When the band of the Si-O stretch of OH bonded to Si (mixed with the motion of the slab's own bonds; one mode per cell) at the reacting site before the step O-H* + O-SiCl3* → (O)2SiCl2* + HCl (earlier: SiCl4 binds at O-H and loses Cl as HCl) on amorphous SiO2 slab bearing 4.1 OH per square nanometer of surface (1.5 nm² cell) is calculated with DFT-PBEsol (remark: not checked against measurements; one small patch, and a learned potential made the glass; rough, from few k-points), the infrared intensity (per cell, summed over both in-plane directions) is 420 km/mol. We ran r2SCAN+rVV10 on the band of the Si-O stretch of OH bonded to Si (one mode per cell) at the reacting site before the step O-H* + SiMe3(NMe2) → O-SiMe3* + HNMe2 on Si(100)-(2×1), with one OH and one H on each dimer, and every OH on the same side of the row (1.2 nm² cell) (remark: not checked against measurements; this method's intensities are noisy on Si and Ge, and weak ones by twofold or more) and found that its infrared intensity (per cell, field normal to the surface) is 68 km/mol. When the band of the bend of NH bonded to two Si (3 modes per cell) at the reacting site before the step N-H* + Hf(OMe)4 → N-Hf(OMe)3* + MeOH on β-Si3N4(0001) with 6.0 NH2 and 6.0 NH per nm² (1.5 nm² cell) is calculated with r2SCAN+rVV10 (remark: not checked against measurements), the infrared intensity (per cell, field normal to the surface) is 36 km/mol.